Within r2SCAN meta-GGA, LaRhIn [P-62m] is found to have a wavelength at the reflectance minimum of 700 nm and a reflectance at the dip of 45 %. CaPtAg [Imma] was studied in r2SCAN meta-GGA, where its wavelength at the reflectance minimum equals 530 nm and its reflectance at the dip equals 47 %. YMgCuAu [F-43m] was studied in r2SCAN meta-GGA, where its wavelength at the reflectance minimum equals 480 nm and its reflectance at the dip equals 25 %. DyNiSb2 [P4/nmm] was studied in r2SCAN meta-GGA, where its wavelength at the reflectance minimum equals 560 nm and its reflectance at the dip equals 40 %. Within r2SCAN meta-GGA, ScTi2V [P4/mmm] is found to have a wavelength at the reflectance minimum of 520 nm and a reflectance at the dip of 48 %. TaMoRhPt [Pmmm] was studied in r2SCAN meta-GGA, where its wavelength at the reflectance minimum equals 660 nm and its reflectance at the dip equals 57 %. CaGe3 [I4/mmm] was studied in r2SCAN meta-GGA, where its wavelength at the reflectance minimum equals 510 nm and its reflectance at the dip equals 58 %. Within r2SCAN meta-GGA, Sc3NiGa3Sn2 [P-62m] is found to have a wavelength at the reflectance minimum of 480 nm and a reflectance at the dip of 47 %. Within r2SCAN meta-GGA, BaNiAuSn2 [P4/nmm] is found to have a wavelength at the reflectance minimum of 420 nm and a reflectance at the dip of 35 %. Within r2SCAN meta-GGA, PdPt3Al4 [R3] is found to have a wavelength at the reflectance minimum of 500 nm and a reflectance at the dip of 44 %. Mg6AlO8 [Fm-3m] was studied in r2SCAN meta-GGA, where its wavelength at the reflectance minimum equals 570 nm and its reflectance at the dip equals 1 %. BaPd2Si [P6_3/mmc] was studied in r2SCAN meta-GGA, where its wavelength at the reflectance minimum equals 550 nm and its reflectance at the dip equals 44 %. BaNiAs2 [Cmcm] was studied in r2SCAN meta-GGA, where its wavelength at the reflectance minimum equals 400 nm and its reflectance at the dip equals 35 %. CaNiP2 [I-4m2] was studied in r2SCAN meta-GGA, where its wavelength at the reflectance minimum equals 550 nm and its reflectance at the dip equals 28 %. MgRhPdSb [F-43m] was studied in r2SCAN meta-GGA, where its wavelength at the reflectance minimum equals 620 nm and its reflectance at the dip equals 31 %. Ti2CuAs3 [P-4m2] was studied in r2SCAN meta-GGA, where its wavelength at the reflectance minimum equals 550 nm and its reflectance at the dip equals 46 %.